Ir2SbAsS2 (P2_1) by DSH -> calculated smallest direct gap 2.220 eV